Cs$_2$Ag$_3$In (space group Pmma)
functional: r2SCAN
phonon-limited electrical resistivity at 300 K in the lowest-resistivity direction: 52.50 uOhm cm

KAg$_3$TeSe (space group C2/m)
functional: r2SCAN+rVV10
enthalpy of formation: -0.45 eV per atom

AgCuHgGeTe$_4$ (space group I$\bar{4}$), (1 1 4) facet
functional: r2SCAN+rVV10
γ$_{surf}$: 0.46 J/m^2

FeCo$_2$B (space group Pnma)
functional: r2SCAN
shear modulus G: 112 GPa
Young's modulus: 290 GPa

CaAl$_2$SnAs$_4$ (space group I$\bar{4}$2m)
functional: r2SCAN+rVV10
enthalpy of formation: -0.52 eV per atom

Ti$_2$GeO$_6$ (space group P4$_2$/mnm)
functional: r2SCAN+U+rVV10
net magnetic moment μ: 0.00 μB/atom

HoMnGe (space group Pnma)
functional: r2SCAN
mass density: 8.30 g/cm3
energy above the convex hull of competing phases: -18 meV per atom
N(E$_F$): 0.82 per eV per atom

LiTi$_2$S$_4$ (space group C2/m)
functional: r2SCAN with the coupling to phonons
γ (r2SCAN, with SOC correction if any): 10.03 mJ/(mol K²)

Cu$_2$WSe$_4$ (space group I$\bar{4}$2m)
functional: AMSET without the carriers' screening of phonons (r2SCAN's bands fitted to HSE06's, with spin-orbit coupling)
μ$_e$ (AMSET, 600 K): 11 cm2/V·s
AMSET-calculated power factor (PF) at 600 K, maximised over electron concentration: 14.7 μW/(cm K²)
n-type Seebeck coefficient S (10¹⁹ cm⁻³, 600 K, AMSET): -559 uV/K
ZT at optimal n-type doping (T = 600 K, assumed κ$_L$): 0.63
AMSET electron mobility along the second-best axis at 600 K: 11 cm2/V·s
polar optical phonon scattering rate of electrons in the pure crystal at 600 K: 41.4 per ps

Ti3Mn (space group Immm)
functional: r2SCAN+rVV10
enthalpy of formation: -0.07 eV per atom

Th$_3$Al$_4$ (space group Immm)
functional: r2SCAN
enthalpy of formation: -0.42 eV per atom

CsGdSiS$_4$ (space group P2$_1$2$_1$2$_1$)
functional: time-dependent r2SCAN
energy of the dominant peak in the electron energy-loss spectrum from time-dependent DFT: 20.1 eV

ordered Sn$_{0.25}$Ge$_{0.5}$Si$_{0.25}$ (space group I$\bar{4}$2d)
functional: HSE06
calculated direct band gap: 1.05 eV

BaHfN$_2$ (space group P4/nmm)
functional: PBEsol, with HSE06's band energies
electron mobility weighted by the density-of-states effective mass to the power 3/2: 75 cm2/V·s
μ(m*$_{DOS}$/m$_0$)^(3/2) for holes: 35 cm2/V·s
μ$_h$ ⊥ c (tetragonal, trigonal or hexagonal): 52 cm2/V·s
electron mobility μ$_n$ parallel to c (tetragonal, trigonal or hexagonal symmetry): 0.0 cm2/V·s
ambipolar charge-carrier mobility (μ$_{amb}$): 53 cm2/V·s

Pd$_6$S (space group P$\bar{3}$1c)
functional: r2SCAN, with independent particles
193 nm k value of the film: 1.35
real part of the film's complex refractive index at 193 nm: 1.38

Nb$_5$Ge$_3$C (space group P6$_3$/mcm), (11$\bar{2}$1) facet
functional: r2SCAN
γ$_{surf}$: 2.22 J/m^2